DFT results

| compound | symmetry | theory | remark | magnetization M [μB/atom] |
|---|---|---|---|---|
| LuMnF6 | I4/mmm, #139 | r²SCAN+U | - | 0.0 |
| BaMgWO5 | P-1, #2 | r²SCAN | - | 0.0 |
| Ba3RuO5 | P4/ncc, #130 | r²SCAN | - | 0.0 |
| LaSmSiO5 | I4/mmm | r²SCAN | 4f moments left out | 0.0 |